Simulation summary

formula & case & theory & remark & result \\
\hline
hydroxylated α-Al₂O₃(0001) slab carrying 15.3 bridging OH groups per square nanometer of surface & C atom (bonded to 3 H and C; one of 8 alike) of intact adsorbed Hf(OiPr)4, at a coverage of 0.73/nm² & r2SCAN+rVV10 & - & bond distance R(C–H) 1.09 Å; carbon–carbon bond length 1.52 Å; perpendicular height above the outermost heavy atom of the adsorbate-free substrate 3.1 Å \\
pristine Mo(110) & C atom (bonded to H, N and C, and to Mo of the surface; one of 2 alike) of intact adsorbed 1,3-dimethylimidazol-2-ylidene, at a coverage of 0.89/nm² & r2SCAN+rVV10 & - & bond distance R(C–H) 1.08 Å; bond distance R(C–N) 1.45 Å; carbon–carbon bond length 1.46 Å; adsorbate–surface C–Mo bond length 2.37 Å; perpendicular height above the outermost heavy atom of the adsorbate-free substrate 2.2 Å \\
pristine W(110) & C atom (bonded to 2 H, C and S) of intact adsorbed HexSH, at a coverage of 0.88/nm² & r2SCAN+rVV10 & at best metastable, as a reacted form is lower & bond distance R(C–H) 1.09 Å; carbon–carbon bond length 1.52 Å; bond distance R(C–S) 1.84 Å; perpendicular height above the outermost heavy atom of the adsorbate-free substrate 3.4 Å \\
hydroxylated m-HfO₂(1̄11) with terminal and bridging OH coverages of 2.3 and 2.3 nm⁻² & C atom (bonded to H, O and 2 C) of intact adsorbed iPrOH, at a coverage of 0.76/nm² & r2SCAN+rVV10 & - & bond distance R(C–H) 1.09 Å; bond distance R(C–O) 1.45 Å; smallest bond length d(C–C) 1.51 Å; maximum bond distance r_max(C–C) 1.52 Å; perpendicular height above the outermost heavy atom of the adsorbate-free substrate 1.4 Å \\
dried a-SiO₂ slab with a free OH coverage of 1.4 nm⁻² and strained Si exposed at the surface & C atom (in C5H7O2; bonded to 3 H and C; C-C 1.49 Å) of reacted acetylacetone (enol) (split into C5H7O2 (on Si) and H (on O)), at a coverage of 0.69/nm² & r2SCAN+rVV10 & one small patch, and a learned potential made the glass; the surface is metastable, as it has a lower form; other products may be lower & bond distance R(C–H) 1.09 Å; perpendicular height above the outermost heavy atom of the adsorbate-free substrate -0.3 Å \\
O/TiN(111) (1 ML in bulk-continuation N sites, 1/3 of the O present as OH) & C atom (in C4H12N, which has no bond to the surface; bonded to 2 H, N and C) of reacted BuNH2 (turned into C4H12N (with H from the slab, with no bond to the surface)), at a coverage of 1.08/nm² & r2SCAN+rVV10 & an idealized termination; other products may be lower & bond distance R(C–H) 1.09 Å; bond distance R(C–N) 1.48 Å; carbon–carbon bond length 1.52 Å; perpendicular height above the outermost heavy atom of the adsorbate-free substrate 3.3 Å \\
Ru(0001), with a quarter layer of O in hcp hollows (2×2) & C atom (in C5H5; bonded to H and 2 C, and to Ru of the surface; C-C 1.43 to 1.47 Å, C-surface Ru 2.24 Å; one of 3 alike) of the adsorbed product of the step RuCp2 → Ru(C5H5)* + C5H5*, coverage 0.99 per nm² & r2SCAN+rVV10 & the product may have lower forms & bond distance R(C–H) 1.08 Å; perpendicular height above the outermost heavy atom of the adsorbate-free substrate 1.0 Å \\
β-Si3N4(0001) with 6.0 NH2 and 6.0 NH per nm² & C atom (in C6H15O3Si; bonded to 3 H and C; one of 3 alike) of the adsorbed product of the step N-H* + Si(OEt)4 → N-Si(OEt)3* + EtOH, coverage 0.67 per nm² & r2SCAN+rVV10 & the product may have lower forms & bond distance R(C–H) 1.09 Å; carbon–carbon bond length 1.52 Å; perpendicular height above the outermost heavy atom of the adsorbate-free substrate 2.7 Å \\
bare NiAl(110) & C atom (bonded to H and 2 C; one of 3 alike) of intact adsorbed pyridine, coverage 1.08 per nm² & r2SCAN+rVV10 & - & bond distance R(C–H) 1.08 Å; smallest bond length d(C–C) 1.38 Å; maximum bond distance r_max(C–C) 1.39 Å; perpendicular height above the outermost heavy atom of the adsorbate-free substrate 4.4 Å \\
gaseous dichlorobis(cyclopentadienyl)zirconium (ZrCp2Cl2) & C atom (bonded to H, 2 C and Zr; one of 10 alike), free molecule & r2SCAN+rVV10 & - & bond distance R(C–H) 1.08 Å; smallest bond length d(C–C) 1.41 Å; maximum bond distance r_max(C–C) 1.42 Å; bond distance R(C–Zr) 2.53 Å \\
OH/H-terminated Si(100)-(2×1) (one of each per dimer, all OH on the same side of the dimer row) & C atom (in C8H25N4Zr; bonded to 3 H and N; one of 8 alike) of reacted Zr(NMe2)4 (turned into C8H25N4Zr (with H from the slab, on O)), at a coverage of 0.85/nm² & r2SCAN+rVV10 & other products may be lower & bond distance R(C–H) 1.10 Å; bond distance R(C–N) 1.45 Å; perpendicular height above the outermost heavy atom of the adsorbate-free substrate 1.9 Å \\
bare Cu(111) & C atom (in C5H5; bonded to H and 2 C, and to Cu of the surface; one of 4 alike) of the adsorbed product of the step RuCp2 → Ru(C5H5)* + C5H5*, coverage 1.14 per nm² & r2SCAN+rVV10 & the product may have lower forms & bond distance R(C–H) 1.08 Å; smallest bond length d(C–C) 1.42 Å; maximum bond distance r_max(C–C) 1.44 Å; adsorbate–surface C–Cu bond length 2.18 Å; perpendicular height above the outermost heavy atom of the adsorbate-free substrate 2.2 Å \\
clean RuAl(110) slab & C atom (bonded to H and 2 C, and to Ru and Al of the surface; one of 2 alike) of intact adsorbed (benzene)(1,3-cyclohexadiene)ruthenium, at a coverage of 1.00/nm² & r2SCAN+rVV10 & partly dissociated, with a bond stretched by over 18%; at best metastable, as a reacted form is lower & bond distance R(C–H) 1.09 Å; smallest bond length d(C–C) 1.43 Å; maximum bond distance r_max(C–C) 1.48 Å; adsorbate–surface C–Ru bond length 2.27 Å; adsorbate–surface C–Al bond length 2.37 Å; perpendicular height above the outermost heavy atom of the adsorbate-free substrate 2.0 Å \\
pristine Ir(111) & C atom (bonded to 2 H and 2 C) of intact adsorbed EtCOOH, at a coverage of 0.98/nm² & r2SCAN+rVV10 & - & bond distance R(C–H) 1.09 Å; smallest bond length d(C–C) 1.50 Å; maximum bond distance r_max(C–C) 1.52 Å; perpendicular height above the outermost heavy atom of the adsorbate-free substrate 4.5 Å \\
bare Co(0001) & C atom (in C2H6Si; bonded to 3 H and Si; one of 2 alike) of reacted SiMe3Cl (split into C2H6Si (on Co), CH3 (on Co) and Cl (on Co)), coverage 1.19 per nm² & r2SCAN+rVV10 & other products may be lower & bond distance R(C–H) 1.09 Å; bond distance R(C–Si) 1.89 Å; perpendicular height above the outermost heavy atom of the adsorbate-free substrate 3.4 Å \\
InGaZnO₄ (amorphous, 6.9 surface OH per nm²) & C atom (bonded to H and 2 C; one of 5 alike) of intact adsorbed aniline, at a coverage of 0.86/nm² & r2SCAN+rVV10 & one small patch, and a learned potential made the glass; the surface is metastable, as it has a lower form & bond distance R(C–H) 1.08 Å; carbon–carbon bond length 1.39 Å; perpendicular height above the outermost heavy atom of the adsorbate-free substrate 2.8 Å \\
adsorbate-free (111) surface of CoSi₂ with Si/Co/Si as its top three atomic layers & C atom (bonded to 3 H and C; C-C 1.53 Å; one of 2 alike) of intact adsorbed AlEt3, at a coverage of 0.91/nm² & r2SCAN+rVV10 & at best metastable, as a reacted form is lower & bond distance R(C–H) 1.09 Å; perpendicular height above the outermost heavy atom of the adsorbate-free substrate 3.4 Å \\
clean AlN(101̄0) slab & C atom (in C3H7O; bonded to 3 H and C; C-C 1.52 Å) of reacted iPrOH (split into C3H7O (on Al) and H (on N)), at a coverage of 1.08/nm² & r2SCAN+rVV10 & other products may be lower & bond distance R(C–H) 1.09 Å; perpendicular height above the outermost heavy atom of the adsorbate-free substrate 4.1 Å \\